First-principles data

- wurtzite Al0.75Sc0.25N(0001) film sandwiched between N-terminated TaN(111) electrodes under short-circuit conditions, 8 cation planes thick, ordered alloy with zigzag chains of the rarer cation, rock-salt TaN strained to fit the film, abrupt single-domain model: TASK on r²SCAN+rVV10 geometries (remark: not checked against measurements; an electrode reconstructed) out-of-plane electric field in the film (negative if it opposes the polarization) 3.3 MV/cm
- interstitial H near the interface of h-BN on monolayer MoS2, 0.5 Å into the h-BN from interface 1, bonded to 1 N at charge +1, bonded to 1 S at charge -1: HSE06+D3(BJ) (remark: one site in one model) net spin moment (charge state -1) 0.00 μB, length of the H atom's shortest bond, to S (charge state -1) 1.392 Å, intrinsic atomic orbital (IAO) charge of the H atom (charge state -1) 0.01 e
- a-SiCN:H with 39 at.% H (modeled as Si36N22C28H54), one CO2 molecule, at one cell's lowest site, centred 2.51 Å from the nearest atom of the undisturbed glass, closest contact O to H 2.20 Å, at rest: r²SCAN+rVV10 (remark: the glass is a bond-switching model; for the intact gas, which may also react with the glass) harmonic wavenumber of the guest with the glass held still (highest mode) 2400 cm-1, harmonic wavenumber of the guest with the glass held still (2nd highest mode) 1350 cm-1, harmonic wavenumber of the guest with the glass held still (3rd highest mode) 620 cm-1, harmonic wavenumber of the guest with the glass held still (4th highest mode) 610 cm-1, harmonic wavenumber of the guest with the glass held still (5th highest mode) 120 cm-1, harmonic wavenumber of the guest with the glass held still (6th highest mode) 90 cm-1
- O interstitial in 2:1:2 (In:Ga:Zn) amorphous In-Ga-Zn oxide, at a site where it rests at charge 0 as a peroxide ion, with O bonded to Ga at 2.12 Å, In at 2.23 Å, and O bonded to Ga at 1.94 Å, Zn at 1.97 Å: HSE06 (relaxed in HSE06) (remark: a learned potential made the glass; not checked against measurements, and a related check on crystals missed; the RPA puts such levels lower in energy; one site in one model; the glass itself moved as HSE06 relaxed it) transition level below conduction band (0/-2) 0.70 eV